Calculated properties

With DFT-r2SCAN, we obtain for a single N-for-O substitution in an amorphous InGaZnO4 model obtained by cooling at 270 K ps⁻¹ (at an O site originally bonded to Ga at 1.82 Å, In at 2.13 Å, In at 2.18 Å) (remark: a learned potential made the glass; not checked against measurements, and a related check on crystals missed; a single hole may be bound too weakly; one site in one model) a transition level ε(+1/0) measured down from the CBM of 0.86 eV, a transition level ε(0/-1) measured down from the CBM of 0.19 eV, a transition level ε(+1/0) measured from the VBM of 0.38 eV and a transition level ε(0/-1) measured from the VBM of 1.05 eV.